First-principles data

When Pb2SbF (P4/mmm) is calculated with PBE, the mean atomic volume is 28.5 Å^3/atom.

When CSiO4 (Cmmm) is calculated with PBE (remark: doubtful: it relaxed to a cell whose proportions differ from the given one's by over 8%), the mean atomic volume is 8.5 Å^3/atom.